## ordered Mg0.25Cd0.75S0.5Se0.5 [R3m], ε_biax = -2% in the (0001) plane
hybrid DFT (HSE06) results
volume: 20.5 Å³ per atom

## Cu2SnCl6 (copper tin chloride) [R3], ε_biax = +3% in the (0001) plane
PBEsol+D3(BJ) results
calculated band gap: 0.68 eV

## CaCuAs (calcium copper arsenide) [P63/mmc]
AM05 results
volume: 19.6 Å³ per atom

## SrBeSi2As4 [I-4]
DFT (r2SCAN) results
calculated smallest direct gap: 0.291 eV